formula  space group  system  method  WF [eV]
S1 Ta1 Te1  #216  (001)-oriented surface, 16.0-Å-thick slab  GGA-PBE  4.65